Computed values

SevenNet-l3i5 (machine-learned potential) gives Mg2SSe (P-4m2) (-0.8% uniaxial strain along [001]) an energy relative to the unstrained cell of 0.139 meV/atom and a uniaxial stress, positive in tension of -0.221 GPa.